Calculated properties

Within HSE06@PBE, GaAs (110) (10.2 Å film) is found to have a valence band maximum below the vacuum level of 5.28 eV. As measured, it has an ionisation energy of 5.47 eV ((110) face, 300 K, photoelectric threshold).